rock-salt TiC(001) slab, 13.0 Å slab by DFT (PBE) -> mean distance to the closest neighbouring atom 2.126 Å, separation of the film's two opposite outermost atomic planes 10.91 Å, minimum nearest-neighbour distance 2.078 Å
SiGe7 in Amm2, Al substitutional on Ge (site 2 of 5), substitution level 1/28 by DFT (PBE) -> ΔE_sub 0.27 eV